DFT results

Within PBE, an ultrathin sheet of Sb₂Te₃ (uniaxial Δa/a_0 = -1.6%, with a the shortest lattice vector) is found to have an average nearest-neighbor distance ⟨d_NN⟩ of 3.044 Å, a thickness t measured between outermost atomic centres of 7.455 Å, a shortest center-to-vertex distance in the Te coordination polyhedron of 3.008 Å, a longest center-to-vertex distance in the Te coordination polyhedron of 3.188 Å and an in-plane transverse strain of 0.373 %.

IrCuAl2 [P63mc] (+2.4% uniaxial strain along [1-100], other dimensions held) was studied in PBEsol, where its average nearest-neighbor distance ⟨d_NN⟩ equals 2.505 Å, its shortest center-to-vertex distance in the Cu coordination polyhedron equals 2.568 Å and its longest center-to-vertex distance in the Cu coordination polyhedron equals 2.778 Å.

Within PBE, ordered Si₀.₅Sn₀.₅ [Pmma, orthorhombic] (biaxially strained by +1.5% in the (001) plane, cell otherwise fixed) is found to have an average nearest-neighbor distance ⟨d_NN⟩ of 2.569 Å, a shortest center-to-vertex distance in the Sn coordination polyhedron of 2.651 Å and a longest center-to-vertex distance in the Sn coordination polyhedron of 2.818 Å.

Within PBEsol, an ultrathin sheet of SnHfSe₄ (in the unit cell of HfSnS₄) is found to have an average nearest-neighbor distance ⟨d_NN⟩ of 2.647 Å, a thickness t measured between outermost atomic centres of 3.286 Å and an average Se-site bond length (3 nearest neighbors) of 2.665 Å.

Within PBEsol, WNb6 [Fmmm] (+2.4% uniaxial strain along [100], other dimensions held) is found to have an average nearest-neighbor distance ⟨d_NN⟩ of 2.800 Å, a shortest center-to-vertex distance in the W coordination polyhedron of 2.782 Å and a longest center-to-vertex distance in the W coordination polyhedron of 2.814 Å.

An ultrathin sheet of PtS₂ (in the unit cell of PtSe₂) was studied in PBEsol, where its average nearest-neighbor distance ⟨d_NN⟩ equals 2.415 Å, its thickness t measured between outermost atomic centres equals 2.254 Å and its average S-site bond length (3 nearest neighbors) equals 2.415 Å.

Within r²SCAN, SnCsBrI₂ perovskite [P4/mmm, tetragonal] (biaxially strained by +1.5% in the (001) plane, cell otherwise fixed) is found to have an average nearest-neighbor distance ⟨d_NN⟩ of 3.297 Å, a shortest center-to-vertex distance in the I coordination polyhedron of 3.179 Å and a longest center-to-vertex distance in the I coordination polyhedron of 3.179 Å.

Within PBE, BiLiS₂ [P4/mmm, tetragonal] (biaxially strained by +2.25% in the (001) plane, cell otherwise fixed) is found to have an average nearest-neighbor distance ⟨d_NN⟩ of 2.724 Å, a shortest center-to-vertex distance in the S coordination polyhedron of 2.724 Å and a longest center-to-vertex distance in the S coordination polyhedron of 2.896 Å.

ScInBN3 [P-3m1] was studied in r²SCAN (remark: doubtful), where its average nearest-neighbor distance ⟨d_NN⟩ equals 1.741 Å.

ordered Ga₀.₅Al₀.₅N [P3m1, trigonal] (uniaxial ε_[11-20] = +2%, ε_⊥ = 0) was studied in PBEsol, where its average nearest-neighbor distance ⟨d_NN⟩ equals 1.918 Å, its shortest center-to-vertex distance in the Ga coordination polyhedron equals 1.943 Å and its longest center-to-vertex distance in the Ga coordination polyhedron equals 1.969 Å.

Within r²SCAN, ordered CdS₀.₂₅Se₀.₅Te₀.₂₅ [P3m1, trigonal] (biaxially strained by +1% in the (0001) plane, cell otherwise fixed) is found to have an average nearest-neighbor distance ⟨d_NN⟩ of 2.657 Å, a shortest center-to-vertex distance in the Te coordination polyhedron of 2.788 Å and a longest center-to-vertex distance in the Te coordination polyhedron of 2.855 Å.

AlIn₂As₃ [P3m1, trigonal] (uniaxial ε_[11-20] = -3.6%, ε_⊥ = 0) was studied in PBEsol, where its average nearest-neighbor distance ⟨d_NN⟩ equals 2.509 Å, its shortest center-to-vertex distance in the In coordination polyhedron equals 2.567 Å and its longest center-to-vertex distance in the In coordination polyhedron equals 2.616 Å.

An ultrathin sheet of SnO (under an in-plane biaxial strain of +1.6%) was studied in PBEsol, where its average nearest-neighbor distance ⟨d_NN⟩ equals 2.126 Å, its thickness t measured between outermost atomic centres equals 2.651 Å, its shortest center-to-vertex distance in the Sn coordination polyhedron equals 2.126 Å and its longest center-to-vertex distance in the Sn coordination polyhedron equals 2.168 Å.

ordered Ta₀.₅Nb₀.₅SF₂ [P4/mmm, tetragonal] (uniaxial ε_[100] = -3%, ε_⊥ = 0) was studied in PBEsol, where its average nearest-neighbor distance ⟨d_NN⟩ equals 2.069 Å, its shortest center-to-vertex distance in the Nb coordination polyhedron equals 1.965 Å and its longest center-to-vertex distance in the Nb coordination polyhedron equals 2.026 Å.

Within r²SCAN, BaN2 [C2/c] (-3.6% uniaxial strain along [100], other dimensions held) is found to have an average nearest-neighbor distance ⟨d_NN⟩ of 1.691 Å, a shortest center-to-vertex distance in the Ba coordination polyhedron of 2.635 Å and a longest center-to-vertex distance in the Ba coordination polyhedron of 3.029 Å.

Sn₂CuPt [Pnnm, orthorhombic] (biaxially strained by +3% in the (001) plane, cell otherwise fixed) was studied in PBE, where its average nearest-neighbor distance ⟨d_NN⟩ equals 2.748 Å, its shortest center-to-vertex distance in the Pt coordination polyhedron equals 2.727 Å and its longest center-to-vertex distance in the Pt coordination polyhedron equals 2.812 Å.

Sn6C [P-31c] (on the lattice of Sn6O) was studied in rev-vdW-DF2, where its average nearest-neighbor distance ⟨d_NN⟩ equals 2.472 Å and its average C-site bond length (6 nearest neighbors) equals 2.472 Å.

Within PBEsol, TaNbCN [P3m1] (+1.5% uniaxial strain along [0001], other dimensions held) is found to have an average nearest-neighbor distance ⟨d_NN⟩ of 2.047 Å, a shortest center-to-vertex distance in the C coordination polyhedron of 2.043 Å and a longest center-to-vertex distance in the C coordination polyhedron of 2.089 Å.

Within rev-vdW-DF2, PbSiCSn [R3m, rhombohedral] (in the unit cell of GeSiCSn) is found to have an average nearest-neighbor distance ⟨d_NN⟩ of 2.245 Å and an average distance from the Pb site to its first coordination shell of 2.737 Å.

Within PBE, Hf2VCN2 [Immm] (+2.4% biaxial strain in the (001) plane, other dimensions held) (remark: doubtful) is found to have an average nearest-neighbor distance ⟨d_NN⟩ of 2.248 Å, a shortest center-to-vertex distance in the N coordination polyhedron of 2.248 Å and a longest center-to-vertex distance in the N coordination polyhedron of 2.287 Å.

Within PBEsol, CdAl2O4 [R3m] (on the lattice of CdGa2O4) is found to have an average nearest-neighbor distance ⟨d_NN⟩ of 1.946 Å and an average distance from the Al site to its first coordination shell of 1.950 Å.

Within r²SCAN, Cd₃SeTe₂ [P3m1, trigonal] (uniaxial ε_[0001] = +2%, ε_⊥ = 0) is found to have an average nearest-neighbor distance ⟨d_NN⟩ of 2.766 Å, a shortest center-to-vertex distance in the Te coordination polyhedron of 2.827 Å and a longest center-to-vertex distance in the Te coordination polyhedron of 2.876 Å.

Within PBE, Sn₂CsCl₅ [I4/mcm, tetragonal] (biaxially strained by +2% in the (001) plane, cell otherwise fixed) is found to have an average nearest-neighbor distance ⟨d_NN⟩ of 2.783 Å, a shortest center-to-vertex distance in the Cs coordination polyhedron of 3.728 Å and a longest center-to-vertex distance in the Cs coordination polyhedron of 3.891 Å.

GeSi₂N₄ [R3m, rhombohedral] (uniaxial ε_[0001] = +3%, ε_⊥ = 0) was studied in PBE, where its average nearest-neighbor distance ⟨d_NN⟩ equals 1.877 Å, its shortest center-to-vertex distance in the Si coordination polyhedron equals 1.813 Å and its longest center-to-vertex distance in the Si coordination polyhedron equals 1.952 Å.